Calculated properties

Task: estimate the r2SCAN result for Co2Fe3Ir4 in No. 12.
Answer: cobalt electric field gradient (EFG) asymmetry parameter 0.37

Q: What does r2SCAN+rVV10 with HSE06 band edges give for manganese incorporated on the antimony sublattice in S3SbY in No. 11 (growth conditions most conducive to defect formation) (remark: further charges may be stable)?
A: The defect formation energy E^f for a mid-gap Fermi level is 0.49 eV.

Task: estimate the r2SCAN result for Hf2In3Ir2Zr in No. 38.
Answer: zz component of the Hf electric-field-gradient tensor in its principal axis system 29.5 ×10²¹ V/m², Hf quadrupolar coupling magnitude 2403 MHz and maximum hafnium nuclear quadrupole resonance (NQR) frequency 511 MHz

Q: What does r2SCAN+rVV10 with HSE06 band edges give for a cubic PbSe(110)/monoclinic Ba2TiO4(10-1) stack (remark: this method missed its lab check)?
A: The conduction band offset Ec(PbSe) − Ec(Ba2TiO4) is -2.88 eV.

Task: estimate the r2SCAN+U result for Li4CuOsO6 in C2.
Answer: Os quadrupolar coupling magnitude 310 MHz and maximum osmium nuclear quadrupole resonance (NQR) frequency 156 MHz

Q: What does r2SCAN + spin-orbit coupling give for Co2GeSc2 in No. 71?
A: The magnetocrystalline anisotropy coefficient is 0.44 MJ/m³ and the magnetocrystalline anisotropy (MCA) is 0.11 meV per magnetic atom.

Q: What does r2SCAN give for AuCe2Si3 in No. 187?
A: The zz component of the Au electric-field-gradient tensor in its principal axis system is 32.2 ×10²¹ V/m², the gold electric field gradient (EFG) asymmetry parameter is 0.00, the Au quadrupolar coupling magnitude is 426 MHz and the maximum gold nuclear quadrupole resonance (NQR) frequency is 213 MHz.

Q: What does r2SCAN with HSE06 band edges give for manganese incorporated on the tantalum sublattice in M'-type LuO4Ta (growth conditions most conducive to defect formation) (remark: further charges may be stable)?
A: The defect formation energy E^f for a mid-gap Fermi level is 0.76 eV.

Q: What does r2SCAN give for AuSiU in No. 187?
A: The zz component of the Au electric-field-gradient tensor in its principal axis system is 25.1 ×10²¹ V/m², the gold electric field gradient (EFG) asymmetry parameter is 0.10, the Au quadrupolar coupling magnitude is 332 MHz, the maximum gold nuclear quadrupole resonance (NQR) frequency is 166 MHz and the zz component of the Si electric-field-gradient tensor in its principal axis system is -0.99 ×10²¹ V/m².

Q: What does GW (G₀W₀@r2SCAN) give for La3ZnAlS7 in P63?
A: The calculated Eg^dir is 3.91 eV, the calculated electronic band gap Eg with SOC included is 3.66 eV and the calculated direct band gap with SOC is 3.86 eV.

Q: What does r2SCAN with HSE06 band edges give for a niobium antisite on the lead site in ClNbO8Pb2Se2 in No. 4 (2a site at (0.31, 0.45, 0.52)) (remark: further charges may be stable)?
A: The charge-state transition level (3+/2+) referenced to the VBM is 2.39 eV, the charge-state transition level (3+/2+) under the CBM is 1.20 eV and the charge-state transition level (2+/+) under the CBM is 0.84 eV.

Task: estimate the r2SCAN result for AlBiO6Os in No. 149.
Answer: zz component of the Os electric-field-gradient tensor in its principal axis system -9.18 ×10²¹ V/m², osmium electric field gradient (EFG) asymmetry parameter 0.72, Os quadrupolar coupling magnitude 191 MHz and maximum osmium nuclear quadrupole resonance (NQR) frequency 103 MHz

Task: estimate the r2SCAN result for CaIrSnZn in No. 36.
Answer: Ir quadrupolar coupling magnitude 295 MHz and maximum iridium nuclear quadrupole resonance (NQR) frequency 149 MHz

Task: estimate the r2SCAN result for a neutral Gd vacancy in Ca4GdO(BO3)3 in Cm (Gd-rich).
Answer: E_f (unrelaxed) 15.39 eV

Task: estimate the r2SCAN result for CCo2CrZn in No. 123.
Answer: elastic constant C13 62.6 GPa and elastic constant C66 47.8 GPa

Task: estimate the r2SCAN+U result for Fe2H3O9P3 in No. 176 (at T = 600 K).
Answer: median mean free path of heat-carrying phonons 13 nm and median heat-carrier lifetime 4.8 ps

Q: What does r2SCAN give for AgCuNNi2 in No. 123?
A: The rigidity modulus is 71.8 GPa, the Young's modulus (Y) is 192 GPa, the Poisson ratio is 0.33 and the universal anisotropy is 0.26.

Q: What does r2SCAN + spin-orbit coupling give for MnPt3 in I4/mmm?
A: The magnetocrystalline anisotropy coefficient is 7.02 MJ/m³ and the magnetocrystalline anisotropy (MCA) is 2.6 meV per magnetic atom.

Q: What does r2SCAN + spin-orbit coupling give for GdTeCl in P4/nmm?
A: The μ_orb of Gd (spins ∥ a) is 0.024 μB.

Task: estimate the r2SCAN + spin-orbit coupling result for LiMn2Na3O6 in No. 12.
Answer: orbital moment μL of Mn for spins parallel to [0.29 0 1] -0.013 μB and μ_orb of Mn (spins ∥ a) -0.014 μB

Q: What does r2SCAN give for the 193Ir Mössbauer resonance in IrO9Sc2Sr3 in No. 164?
A: The quadrupolar splitting for Ir is 0.13 mm/s, the zz component of the Ir electric-field-gradient tensor in its principal axis system is 0.79 ×10²¹ V/m² and the iridium electric field gradient (EFG) asymmetry parameter is 0.76.

Task: estimate the HSE06 result for hydrogen in an interstitial position in stannite Cu2HgSiTe4.
Answer: charge-state transition level (+/-) referenced to the VBM 0.42 eV and charge-state transition level (+/-) under the CBM 0.47 eV

Q: What does r2SCAN + spin-orbit coupling give for CrS3V in No. 11?
A: The magnetocrystalline anisotropy coefficient is 0.011 MJ/m³ and the magnetocrystalline anisotropy (MCA) is 0.0031 meV per magnetic atom.

Task: estimate the r2SCAN + spin-orbit coupling result for MnNbRuSn in No. 216.
Answer: orbital moment of Mn for c-axis magnetisation 0.024 μB, orbital moment of Ru for c-axis magnetisation 0.009 μB and μ_orb of Mn (spins ∥ a) 0.026 μB